Simulation summary

At the r2SCAN with HSE06 band edges level, a cerium dopant on a lanthanum site in lanthanum zirconate pyrochlore shows a PL band width W(300 K) for hole capture by the 0 state of 0.59 eV.

According to r2SCAN+rVV10 with HSE06 band edges, a nitrogen dopant on a tellurium site in Zn2TeSe [No. 8] (site 2a at 0.43 0 0.8) has a trap level Et − Ev (0/-) of 0.05 eV and a trap depth Ec − Et (0/-) of 2.05 eV.

According to r2SCAN+rVV10 with HSE06 band edges, an oxygen dopant on an iodine site in Tc3Se4I [No. 14] has a trap level Et − Ev (0/-) of 0.64 eV and a trap depth Ec − Et (0/-) of 0.81 eV.

According to r2SCAN meta-GGA, a (100) slab of Ti4NiPd intermetallic [No. 123] (a half-occupied layer of Ti2Pd termination above Ti2Ni) has a directionally averaged tensile surface stress of 2.5 N/m.

At the r2SCAN with HSE06 band edges level, N on S's site in AgBiS2 [R-3m] (in the growth that favours it most) shows an energy of defect formation with the Fermi level at the gap centre of 2.95 eV.

According to r2SCAN with HSE06 band edges, Br vacancy in Ba(OH)Br [Pnma] (in the growth that favours it most) has an energy of defect formation with the Fermi level at the gap centre of 0.19 eV.

According to r2SCAN meta-GGA, a (11-20) slab of SrBiO3 (strontium bismuth oxide) [No. 146] (2 O termination above O, from the bulk band edges) has a VBM depth below vacuum of 5.5 eV.

At the r2SCAN+U level, BaMo2O2(P2O7)2(10-2) [No. 14] (O (out of 3 O) termination above 2 O (out of 3 O) and P) shows an occupied surface-state energy relative to the VBM of 0.60 eV and a directionally averaged tensile surface stress of -0.3 N/m.

At the HSE06 hybrid DFT level, the (100) surface of IrAs3 [Im-3] (ending in half a plane of As over As and Ir, from the bulk band edges) shows a conduction band minimum below the vacuum level of 4.0 eV.

Experimentally, BaTiO3 (P4mm) has an electron affinity of 3.82 eV. According to HSE06 hybrid DFT, the (10-10) surface of BaTiO3 [P63/mmc] (ending in half a plane of Ba2O2 over 2 O, from the bulk band edges) has a conduction band minimum below the vacuum level of 1.7 eV.

According to r2SCAN with HSE06 band edges, a hydrogen interstitial in InSiO3 [No. 162] has a trap level Et − Ev (+/-) of 3.14 eV and a trap depth Ec − Et (+/-) of 1.21 eV.

At the r2SCAN+U+rVV10 level, cesium nickel bromide(10-11) [No. 194] (0.5 Br (out of 2 Br) termination above a half-occupied layer of Ni, 1.5 Br (out of 2 Br) and CsBr) shows an E_surf of 0.3 J m⁻².

At the r2SCAN meta-GGA level, a (101) slab of ZrMnGe (zirconium manganese germanide) [No. 62] (ZrGe termination above Zr) shows an E_surf of 2.0 J m⁻².

According to r2SCAN meta-GGA, a neutral vacant strontium site in SrAl2O(BO3)2 [No. 167] (Sr-rich) has an E_f of 11.6 eV.

According to r2SCAN meta-GGA, monoclinic lanthanum disulfide has a nearest-neighbour S–S distance of 2.12 Å and a NN La–S separation of 2.89 Å.

At the r2SCAN meta-GGA level, a (110) slab of BaAu2O4 (barium gold oxide) [No. 88] (a half-occupied layer of Au termination above O, from the bulk band edges) shows a conduction band minimum below the vacuum level of 3.6 eV.

At the r2SCAN+U level, the (100) surface of Li2CoSiO4 [Pna21] (ending in LiCoO2 over SiO, from the bulk band edges) shows a conduction band minimum below the vacuum level of 1.6 eV.

According to DD-RSH-CAM, a carbon dopant on an oxygen site in beta-lead(II) oxide [No. 57] has a trap level Et − Ev (4+/3+) of 0.87 eV and a trap depth Ec − Et (4+/3+) of 2.51 eV.

According to HSE06 hybrid DFT, a gallium dopant on a hafnium site neighboring a silicon dopant on a hafnium site in HZO [No. 7] (an ordered alloy) (remark: the host may rearrange around Ga_Hf–Si_Hf(+2); the host may rearrange around Ga_Hf(+1)) has a binding energy ((Ga_Hf–Si_Hf)^{••} formed from Ga_Hf^{•} + Si_Hf^{•}, positive = bound) of 0.42 eV.

According to r2SCAN meta-GGA, a random mixed crystal of CuW0.625Mo0.375O4 [No. 2] has a site-averaged size of the atomic-sphere spin moment on copper of 0.67 Bohr magnetons and a site-averaged size of the atomic-sphere spin moment on oxygen of 0.05 Bohr magnetons.

At the r2SCAN with HSE06 band edges level, a europium dopant on an antimony site in CuNiSbS3 [No. 19] (in the growth that favours it most) shows an energy of defect formation with the Fermi level at the gap centre of 1.00 eV.

According to r2SCAN with HSE06 band edges, a potassium dopant on a barium site in Ba2MgGa2P4 (barium magnesium gallium phosphide) [No. 12] (in the growth that favours it most) (remark: Its formation energy is below zero at every Fermi level, so either the crystal takes up this defect in bulk, or a competing phase that would limit it isn't listed) has an E_f(q = +1, EF = E_VBM) of -0.73 eV and an E_f(q = -1, EF = E_VBM) of 0.42 eV.

According to r2SCAN+rVV10, Sn5TeSe4(100) [No. 79] (a half-occupied layer of SnTe termination above SnSe) has an outward relaxation of surface Sn atoms relative to the slab center of -0.27 Å and an outward relaxation of surface Te atoms relative to the slab center of 0.01 Å.

According to r2SCAN+rVV10, W3Se2S4(0001) [No. 156] (S termination above W, S and Se, from the bulk band edges) has a VBM depth below vacuum of 5.3 eV.